First-principles data

monoclinic Cu₃HgI₃ [#12] was studied in r2SCAN+rVV10, where its bulk modulus equals 15 GPa.
The (01-12) surface of Pr3AsSe2 [P-3m1] was studied in r2SCAN, where its work function equals 2.77 eV.
Cu3TaTe4 [P-43m] (element: Te) was studied in PBEsol, harmonic, where its lowest optical phonon at Γ (negative if imaginary) by PBEsol equals 62 cm⁻¹, its highest phonon at Γ without the LO shift by PBEsol equals 225 cm⁻¹, its lowest phonon among the waves that double the cell (negative if imaginary) by PBEsol equals 35 cm⁻¹, its most imaginary phonon (negative, or 0 if there is none) by PBEsol equals 0 cm⁻¹, its top of the phonon spectrum by PBEsol equals 226 cm⁻¹ and its mean phonon frequency by PBEsol equals 132 cm⁻¹.
defect chalcopyrite Hg2SnSe4 [I-4] was studied in HSE06, where its theoretical least direct gap equals 1.09 eV, its density equals 6.78 g/cm³ and its energy above competing phases equals -3 meV/atom. In experiments on Hg2SnSe4 (I-4), the density is 7.03 g/cm³ (thiogallate (defect chalcopyrite)).
Within r2SCAN, a (001)-oriented surface of monoclinic Sc₃Hf₃N₅ [#12] is found to have a surface energy of 1.99 J/m2.
Within r2SCAN, orthorhombic Sc₂Zr₂Co₂In₅ [#55] is found to have a volume of 20.1 Å³/atom.
AgReF6 [R-3] was studied in r2SCAN with the gap of HSE06, with independent particles, where its film's extinction coefficient k at 193 nm equals 0.17 and its film's refractive index n at 193 nm equals 2.00.
Within r2SCAN, monoclinic Cu₂ZnGeTe₂S₂ [#5] is found to have a density of 5.39 g/cm³, an energy above competing phases of 58 meV/atom and a cohesive energy of 3.31 eV/atom.
orthorhombic calcium orthostannate [#55] was studied in r2SCAN, where its lattice thermal conductivity along a at 300 K by the Boltzmann equation in r2SCAN equals 8.72 W/(m K), its lattice thermal conductivity along b at 300 K by the Boltzmann equation in r2SCAN equals 8.79 W/(m K), its lattice thermal conductivity along c at 300 K by the Boltzmann equation in r2SCAN equals 16.92 W/(m K), its free path beyond which half of the heat is carried at 300 K by the Boltzmann equation in r2SCAN equals 33.7 nm, its mean lattice thermal conductivity with one isotope of each element at 300 K by the Boltzmann equation in r2SCAN equals 11.66 W/(m K) and its share of the heat-carrying phonons' scattering that is by four-phonon collisions at 300 K by the Boltzmann equation in r2SCAN equals 5.8 %.
tetragonal BaPd₂InSn [#129] (temperature: 300) was studied in PET-MAD, anharmonic (SCPH), static frequency at 300 K, on a structure that the potential relaxed and DFT didn't, where its static frequency of the lowest optical mode at Γ at 300 K by SCPH in a learned potential equals 25 cm⁻¹.
Within strained cells' levels (r2SCAN, without spin-orbit coupling), tetragonal GaAl₄Sb₅ [#82] (temperature: 900, bands: hse06, carriers: holes, doping: 19) is found to have a holes' deformation potential of 2.3 eV.
V4O7 [P-1] was studied in r2SCAN+U, where its density equals 4.69 g/cm³ and its energy above competing phases equals -1 meV/atom.